At the r²SCAN level, GB diffusion of H in the Σ5 (210)[001] symmetric tilt GB of fcc Au (remark: this method missed its lab check) shows an interstitial H migration energy along [001] of 0.20 eV and an interstitial H migration energy along [1-20] of 0.22 eV.